Simulation summary

We ran r2SCAN on orthorhombic Ca$_{2}$La (Cmcm, no. 63) and found that its volume is 41.3 Å³/atom.
We ran r²SCAN+rVV10 on orthorhombic CsLuMnS$_{3}$ (Cmcm, no. 63) and found that its net magnetic moment is 0.00 μB/atom.
When monoclinic Pd$_{8}$Zn$_{2}$Bi (C2/m, no. 12) is calculated with r2SCAN, the interband ε2 (0.5 eV) is 93, the interband ε2 (0.75 eV) is 61, the interband ε2 (1 eV) is 40, the interband ε2 (1.25 eV) is 30, the interband ε2 (1.5 eV) is 26 and the interband ε2 (2 eV) is 19.
When trigonal NaLiWCl$_{6}$ (P-31c, no. 163) is calculated with r²SCAN+U shifted to the HSE06 gap, the refractive index at long wavelengths is 1.92, the electronic permittivity is 3.68, the refractive index at 589 nm is 2.01, the birefringence at long wavelengths is 0.021, the birefringence at 589 nm is 0.029 and the onset of direct absorption at 1 per μm is 1.58 eV.
When tetragonal Pd$_{6}$AuZn$_{2}$ (P4$_{2}$/mnm, no. 136) is calculated with r2SCAN (remark: metallic, and in good metals electrons carry most of the heat), the bulk over shear modulus is 3.85, the longitudinal sound speed is 4.34 km/s, the transverse sound speed is 1.91 km/s, the mean sound speed is 2.15 km/s, the Debye temperature is 261 K and the minimum lattice thermal conductivity is 0.75 W/(m K).
We ran r²SCAN+rVV10 shifted to the HSE06 gap on Ba2YGaTe5 (Cmc21) and found that its refractive index at 589 nm (along a) is 3.08, its refractive index at 589 nm (along b) is 2.89 and its refractive index at 589 nm (along c) is 2.93.
We ran r2SCAN on orthorhombic EuAuGe (Imm2, no. 44) and found that its states at the Fermi level per eV per atom of its element (Eu 5d) is 0.44, its states at the Fermi level per eV per atom of its element (Eu 4f) is 0.46, its states at the Fermi level per eV per atom of its element (Au 5d) is 0.052, its states at the Fermi level per eV per atom of its element (Ge 4s) is 0.034 and its states at the Fermi level per eV per atom of its element (Ge 4p) is 0.21.
We ran r2SCAN on TbCo₃Ga₂ (#191) and found that its elastic constant (C11) is 213 GPa, its elastic constant (C12) is 104 GPa, its elastic constant (C13) is 84.0 GPa, its elastic constant (C33) is 222 GPa and its elastic constant (C44) is 57.1 GPa.
When tetragonal ScMnAu$_{4}$ (P4/mmm, no. 123) is calculated with r2SCAN (remark: metallic, and in good metals electrons carry most of the heat), the bulk over shear modulus is 3.19, the longitudinal sound speed is 3.63 km/s, the transverse sound speed is 1.71 km/s, the mean sound speed is 1.92 km/s, the Debye temperature is 220 K and the minimum lattice thermal conductivity is 0.58 W/(m K).
We ran r²SCAN+rVV10 on Sr3As2O (Pbam) and found that its nearest neighbours (Sr–O) is 2.41 Å and its nearest neighbours (As–As) is 2.48 Å.
When triclinic TaSeO$_{5}$ (P1, no. 1) is calculated with r²SCAN shifted to the HSE06 gap, the refractive index at long wavelengths is 1.87, the electronic permittivity is 3.50, the refractive index at 589 nm is 1.91, the birefringence at long wavelengths is 0.099, the birefringence at 589 nm is 0.112 and the Abbe number is 31.
When cubic MgPdAs (F-43m, no. 216) is calculated with r2SCAN, the unscreened plasma energy of free electrons is 5.93 eV, the lowest plasmon is 2.17 eV, the width of clear window above plasmon is 0.00 eV, the plasmonic quality −ε1/ε2 at 633 nm is 1.5, the sunlight absorbed by an opaque piece is 40 % and the daylight through a 10 nm film is 78 %.